formula, symmetry, system, experiment, theory, result
W, Pm-3n, -, "a = 5.048 Å (β), density 19.1 g/cm³ (β (A15, Cr3Si type), pycnometric)", r2SCAN, cell parameter a 5.053 Å; ρ 18.93 g/cm³; avg. NN distance r_NN 2.601 Å; minimum distance between any two atoms 2.527 Å
Cu2Pd7, "P-31m, #162", "zinc dopant on a copper site, doped with 25% zinc", -, r2SCAN, cell parameter a 4.738 Å; lattice parameter c 6.630 Å; average bond length at the dopant site (12 nearest neighbors) 2.704 Å; change in cell volume per atom 0.498 %
AuPSe4, "P-1, #2", "tellurium dopant on a selenium site (site 3 of 4), substitution level 1/24", -, r2SCAN+D3(BJ), cell parameter a 6.038 Å; unit-cell edge length b 7.354 Å; lattice parameter c 8.083 Å; average bond length at the dopant site (2 nearest neighbors) 2.546 Å; change in cell volume per atom 1.199 %
TeTl2, "Cmcm, #63", -, -, PBEsol, cell parameter a 4.520 Å; unit-cell edge length b 7.799 Å; lattice parameter c 11.76 Å; ρ 8.597 g/cm³; avg. NN distance r_NN 3.185 Å; Tl–neighbour distance averaged over the 6 closest atoms 3.301 Å
C4Hf4Nb, "I4/m, #87", -, -, r2SCAN, cell parameter a 7.263 Å; lattice parameter c 4.624 Å
Sn3ZnZr5, "P63/mcm, #193", -, -, r2SCAN, cell parameter a 8.670 Å; lattice parameter c 5.896 Å
Pd6Au5Zn, Immm, -, -, PBEsol, cell parameter a 4.081 Å; unit-cell edge length b 7.445 Å; lattice parameter c 12.21 Å
N3O2Ti8, "C2/m, #12", -, -, PBEsol, cell parameter a 10.29 Å; unit-cell edge length b 5.889 Å; lattice parameter c 5.154 Å; ρ 5.193 g/cm³; avg. NN distance r_NN 2.059 Å; cell angle beta (conventional cell) 110.6 degrees